DFT results

compound, system, functional, remark, "EB for H relative to H_i 5.0 Å into a-GeO2 (EF at Ge VBM, EB > 0 bound) [eV]"
O vacancy with added H near the GeO2/Ge(001) interface, 0.4 angstroms inside the GeO2 (amorphous) from interface 1, DFT-r2SCAN, one site in one model; not checked against measurements, 0.36